| formula | symmetry | theory | result |
|---|---|---|---|
| orthorhombic Ca2BiNbO6 | Cmc21 | r2SCAN | conduction-band effective mass 0.95 m₀ |
| monoclinic Hf2Zr3TaN6 | C2/m | r2SCAN | Hf 5d electron count per atom (filled states) 2.3; occupied Hf 5d band centre relative to EF -5.04 eV; Zr 4d electron count per atom (filled states) 2.5; occupied Zr 4d band centre relative to EF -4.29 eV; Ta 5d electron count per atom (filled states) 3.3; occupied Ta 5d band centre relative to EF -4.26 eV |
| KNaGa2Cl8 | R-3 | r2SCAN+rVV10 | V/N 26.1 A^3/atom |
| rhombohedral Na3InU3Se8 | R-3m | r2SCAN+rVV10 | V/N 27.2 A^3/atom |
| monoclinic ZnPu2F8 | C2/m | r2SCAN | conduction-band effective mass 41.00 m₀ |
| monoclinic Ti2Ta4C3P3 | C2/c | r2SCAN | density of states at the Fermi energy 0.23 per eV per atom |
| orthorhombic CaBi3 | Cmcm | r2SCAN+rVV10 | density of states at the Fermi energy including spin-orbit interaction 0.48 per eV per atom |
| LaAsTe | P4/nmm | r2SCAN+rVV10 | nearest-neighbour spacing d(As–As) 3.00 Å; shortest La–Te bond length 3.20 Å |
| orthorhombic CaCoPt2Si2 | Cmmm | r2SCAN | shortest Co–Si bond length 2.26 Å; shortest Pt–Si bond length 2.50 Å; shortest Ca–Si bond length 3.07 Å |
| hexagonal ScZrN | P-6m2 | r2SCAN | absolute value of the nuclear quadrupole coupling constant of nitrogen 0.071 MHz; highest zero-field quadrupole resonance frequency of the N nuclei 0.053 MHz |
| orthorhombic Co5Ir | Cmmm | r2SCAN | nearest-neighbour spacing d(Co–Co) 2.48 Å; shortest Co–Ir bond length 2.55 Å |
| Y8PtSe3S4 | R-3m | HSE06 | computed band-gap energy 0.00 eV |